Simulation summary

| Compound | Symmetry | Case | Functional | Remark | Result |
|---|---|---|---|---|---|
| amorphous gallium-zinc oxide (2:1 Ga:Zn) | - | O atom (bonded to 1 Ga and 2 Zn; 3.15 Å from the defect) at an O vacancy with one H 2.3 Å away (charge -1; as H on metal; the missing O was bonded to 2 Ga and 1 Zn; the metals nearest to the vacant site are Zn at 1.2 Å, Ga at 1.7 Å, Ga at 2.5 Å, Ga at 3.0 Å and Ga at 3.1 Å) | LAK on r²SCAN geometries | such values missed their lab check; a learned potential made the glass; metals trap two of the electrons | nuclear quadrupole coupling constant C_Q of ¹⁷O 4.87 MHz |
| NH3 adsorbed on Ru(10-15) precovered with 2.4 Me-amd per nm² | - | 1.69 nm² cell, Me-amd: N,N'-dimethylacetamidinate | rev-vdW-DF2 | this method missed its lab check on clean surfaces; the clean surface's cell may differ in width | E_ads − E_ads(clean surface), positive if weaker 0.42 eV |
| amorphous multicomponent oxide with In, Ga and Zn cations in a mole ratio of 1:2:1 | - | O atom (bonded to 2 Ga and 2 Zn; 2.72 Å from the defect) at an O vacancy holding one H (charge -1; as H on metal; the missing O was bonded to 2 Ga and 1 Zn; nearest metals Ga at 1.4 Å, Ga at 2.1 Å, Zn at 2.6 Å, Ga at 2.9 Å and Ga at 3.1 Å) | DFT (r2SCAN) | not checked against measurements; a learned potential made the glass; it may ionize in a larger cell; metals trap two of the electrons, and in HSE06 such forms are almost never as stable as charge +1; without the cell's charged background, about 0.2 eV higher per unit of positive charge; with the core hole its sign may differ | O 1s binding energy shift in the initial-state approximation, relative to the O mean in the pristine film 0.24 eV; O 1s binding energy shift without final-state effects, relative to the same atom in the absence of the defect -0.09 eV |
| the gas-phase ion-pair formation e⁻ + Fe(CO)4(N2) → Fe(CO)3(N2)⁻ + CO⁺ + e⁻ | - | - | ωB97M-V//ωB97X-D3(BJ) | not checked against measurements; the double hybrid and the other functionals disagree | thermodynamic energy threshold E_thr at 0 K 13.79 eV |
| Sn at the coincidence-lattice interface between Rh(111) and Si-terminated 3C-SiC(111) | - | substituting for Rh 1.0 Å from the interface plane, one solute atom per 0.75 nm², matched at 4:3 surface cells, rotated by 30°, SiC strained by 0.7% and 0.7% | DFT (r2SCAN) | not checked against measurements; an idealized interface, with no sites tried inside the SiC | E_seg relative to a substitutional site in bulk Rh (negative if bound) 0.01 eV |
| B(NH2)2–NHB(NH2)2 cluster model of boron nitride with its B–N bond cleaved by HF plus H3O⁺ in aqueous solution | - | 3 further explicit waters, etchant at 1 mol/L, its parts already together, associative path | LC-ωPBE-D3(BJ)/SMD//B3LYP-D4 | this method missed its lab check | G(reactant complex) − G(separated reactants) at 25 °C -44.4 kJ/mol; Gibbs free energy of the first transition state (B-F bond formation) relative to the separated reactants at 25 °C -19.8 kJ/mol; Gibbs free energy of the first intermediate (adduct) relative to the separated reactants at 25 °C -71.8 kJ/mol; G(TS2) − G(separated reactants) for H transfer at 25 °C -68.0 kJ/mol; Gibbs energy ΔG of the 2nd intermediate (addition complex) relative to the infinitely separated reactants at 25 °C -105.9 kJ/mol; Int3 adduct free energy vs. free reactants (25 °C) -61.9 kJ/mol |
| B interstitial in the (211) twin boundary of WSi2 with the C11b structure | - | one solute atom per 0.85 nm² | RPBE | not checked against measurements | segregation energy for the energetically preferred site, interstitial solute in bulk WSi2 as reference (negative = stable segregation) -1.64 eV |
| ZrO2(-111) (monoclinic, clean surface) | - | B atom (bonded to 3 Cl, and to O of the surface) of intact adsorbed BCl3, coverage 0.75 per nm² | r²SCAN ΔSCF on r²SCAN+rVV10 geometries | not checked against measurements | B 1s binding energy shift relative to B bonded to 3 Cl in gas-phase BCl3 -2.34 eV; initial-state contribution to the B 1s core-level shift relative to B bonded to 3 Cl in gas-phase BCl3 -0.96 eV; B 1s BE shift due to final-state effects, referenced to B with 3 bonded Cl neighbors in BCl3 vapor -1.38 eV |
| ZnO | - | complex of nitrogen incorporated on the oxygen sublattice and copper incorporated on the zinc sublattice, charge -1, spin 1/2, about C3v symmetry, nucleus: Cu with 1 N at 1.87 Å and 3 O at 2.04 Å, part of the defect and with the most spin | PBEsol on HSE06 geometries | not checked against measurements | ⁶³Cu NQCC (eQV_zz/h) -79.3 MHz |
| t-ZrO2 (101) slab in vacuum (P42/nmc, 6 cation layers) | - | indexed on a 3.6 × 3.6 × 5.2 Å cell, bare, doped with 1 Nb for Zr and 1 N for O per 45 Å² cell, dopants in the middle layers | one-shot HSE06 on r²SCAN+rVV10 orbitals and geometries | not checked against measurements; the k-mesh can miss a band edge | ionisation potential referenced to the higher of the two faces' vacuum levels 7.85 eV; IP (surface with the lower vacuum level) 7.79 eV; E_vac − E_CBM at the surface with the higher vacuum level 2.94 eV; depth of the conduction band minimum below the lower of the two surface vacuum levels 2.87 eV; calculated band gap Eg (counting any surface states) 4.9 eV |
| CF2 on the fully Si–F terminated Si(111) surface | - | coverage 0.87 per nm², reacted: CF3 (with F from the surface, on Si) | ωB97M-V//r²SCAN+rVV10 | not checked against measurements; an idealized termination; other products may be lower | reactive adsorption energy from the gas (negative if exothermic) -1.17 eV |
| bare (100)-oriented germanium surface with asymmetric dimers in a primitive (2×2) pattern | - | C atom (in C4H10Ga; bonded to 3 H and C; one of 2 alike) of reacted GaEt3 (split into C4H10Ga (on Ge) and C2H5 (on Ge)), coverage 0.78 per nm² | PBEsol ΔSCF on r²SCAN+rVV10 geometries | not checked against measurements; other products may be lower | C 1s core-level shift with respect to C bound to 3 H and one C in gas-phase triethylgallium -1.05 eV |
| α-cristobalite SiO2(101) with 4.9 single silanols per nm² | - | C atom (in a molecule with no bond to the surface; bonded to 3 H and N; one of 4 alike) of intact adsorbed tetramethylethylenediamine, coverage 0.61 per nm² | PBEsol ΔSCF on r²SCAN+rVV10 geometries | not checked against measurements | core-level C 1s binding-energy shift (relative to C bonded to 3 H and N in gaseous tmeda) 0.58 eV |
| Mg_5 cluster on the clean InP(110) surface | - | lowest heaped or upright form | r²SCAN+rVV10 | - | minimum Mg-Mg interatomic distance in the cluster 2.89 angstrom; closest contact with a surface P atom 2.50 angstrom; net spin magnetization of the cluster by Hirshfeld partitioning 0.0 μ_B; cluster adhesion energy referenced to the unrelaxed gas-phase cluster in its supported shape (positive means bound) 6.79 eV |
| amorphous Ga-Zn oxide (Ga:Zn = 1:2) | - | O atom (bonded to 1 Ga and 2 Zn at 1.83 to 1.85 Å), defect-free, quenched sample 7 | DFT (r2SCAN) | such values missed their lab check; a learned potential made the glass | nuclear quadrupole coupling constant C_Q of ¹⁷O 5.44 MHz; quadrupole asymmetry parameter η 0.32 |
| IrSi | No. 62 | magnesium diffusing by the vacancy mechanism, on Si's site, paired with a vacancy of Si, axes b < a < c | DFT (r2SCAN) | not checked against measurements; an upper bound; activation energies built on it missed their lab check | energy barrier for migration parallel to [010] 1.29 eV; upper bound on the 3D migration barrier 2.04 eV; energy of the highest solute–vacancy exchange transition state above the lowest-energy solute–vacancy pair 0.31 eV |
| •Si≡(Ge,O,Si) dangling bond near the interface of the HfO2/SiO2/Si0.5Ge0.5(001) stack with the Si0.5Ge0.5 strained to Si | - | 0.4 Å into the Si0.5Ge0.5 from interface 4, the lower (001) face of Si0.5Ge0.5 against SiO2, total charge 0, reaction: Si-H + H′2 → Si-H′ + HH′ | DFT (r2SCAN) | one path at one site in one model; the products have a lower arrangement; the same calculation in HSE06 missed its lab check | barrier height for the reverse reaction 1.65 eV; reaction energy (negative = exothermic) 0.67 eV |
| the aqueous equilibrium [As(C4H3O6)(OH)3]⁻ ⇌ [As(C4H2O6)(OH)3]²⁻ + H⁺ | - | ligand, in any protonation state: L-tartrate | LC-ωPBE-D3(BJ)/SMD//B3LYP-D4 with no outer waters and a literature proton hydration energy | the same calculation in ωB97M-V/SMD missed its lab check; the method's mean absolute error on like measurements is 4.1 log units | pKa (25 °C) 6.7 |
| N dangling bond (backed by two Si) with added H near the interface of Si3N4 on the polar faces of GaN | - | 4.6 Å into the amorphous Si3N4 from interface 2, the N face, (000-1), of GaN against Si3N4 | HISS | one site in one model; a lower structure may be missing; a form with H as a separate proton is probably lower; not checked against measurements | H binding energy at fixed charge state q = 0 (free-atom reference, positive = bound) 4.80 eV |
| β-Si3N4(0001) with 6.0 NH2 and 6.0 NH per nm² | - | reaction N-SiH2(SiH3)* + NH3 → N-SiH2(NH2)* + SiH4 (co-reactant's ligand exchange; following N-H* + Si3H8 → N-SiH2(SiH3)* + SiH4; the grafted Si is bonded to one NH of the surface), 1.50 nm² cell | r²SCAN+rVV10 | not checked against measurements | binding energy of the reactant to the surface (negative if bound) -0.36 eV; energy of the separated products relative to the separated reactants -0.57 eV; relative energy of the adsorbed product state before desorption (separated reactants = 0) -0.78 eV; desorption energy of the gas-phase product 0.21 eV |
| GaP | - | complex of hydrogen in an interstitial position and nitrogen incorporated on the phosphorus sublattice, charge 0, C3v symmetry, local vibrational mode: the 4th highest of 4 | DFT (r2SCAN) | - | fractional contribution of the defect's nitrogen atom to the kinetic energy of the mode 0.70; fractional contribution of the defect's hydrogen atom to the kinetic energy of the mode 0.05; tilt of the defect N atom's oscillation direction away from ⟨111⟩ 0 deg |
| unsupported (-111) nanosheet comprising 6 cationic layers of m-HfO2 (P21/c) | - | 2×1 cell, bare, doped with 2 Y for Hf and 1 O vacancy per 87 Å² cell, dopants in the second cation layer | r²SCAN+rVV10 | not checked against measurements; includes a move of the O vacancy to the surface | mean bond-vector displacement upon doping in cation plane 1 from the face nearest the dopants 0.47 angstrom; mean bond-vector displacement upon doping in cation plane 2 from the face nearest the dopants 0.26 angstrom; mean bond-vector displacement upon doping in cation plane 3 from the face nearest the dopants 0.10 angstrom; mean bond-vector displacement upon doping in cation plane 4 from the face nearest the dopants 0.04 angstrom; mean bond-vector displacement upon doping in cation plane 5 from the face nearest the dopants 0.02 angstrom; mean bond-vector displacement upon doping in cation plane 6 from the face nearest the dopants 0.01 angstrom |
| c-BN | - | migration of the potassium interstitial, path: the lowest for long-range travel, charge +1 | DFT (r2SCAN) | a rival form or path lies close; not checked against measurements | ΔP_min, lowest principal value of the transition-state elastic dipole tensor less the orientational average of the ground-state one (P > 0 for expansion) -15.9 eV; middle principal value of the elastic dipole difference between the transition state and the orientational average of the ground state, positive for expansion -14.0 eV; maximum eigenvalue of the elastic dipole difference P_saddle − ⟨Pgs⟩, with ⟨ ⟩ the average over orientations (positive = expansive) 46.1 eV |
| amorphous multicomponent oxide with In, Ga and Zn cations in a mole ratio of 1:4:1 | - | Ga atom (bonded to 4 O; 2.39 Å from the defect) at interstitial H (charge +1; as a hydroxyl; nearest metals Ga at 2.3 Å, Ga at 2.4 Å, Zn at 2.5 Å, Zn at 2.6 Å and Ga at 3.1 Å) | LAK on r²SCAN geometries | such values missed their lab check; a learned potential made the glass | C_Q (e²qQ/h) of ⁷¹Ga -7.4 MHz |